First-principles data

## SrMoF6 [R-3]
HSE06 results
theoretical band-gap energy: 2.30 eV

## Ca2NiIrSn2 [Ibam]
r²SCAN results
Fermi-level DOS projected onto Ca 3d orbitals (per eV per Ca atom): 0.44
Fermi-level DOS projected onto Ni 3d orbitals (per eV per Ni atom): 0.79
Fermi-level DOS projected onto Ir 5d orbitals (per eV per Ir atom): 0.58
Fermi-level DOS projected onto Sn 5s orbitals (per eV per Sn atom): 0.021
Fermi-level DOS projected onto Sn 5p orbitals (per eV per Sn atom): 0.53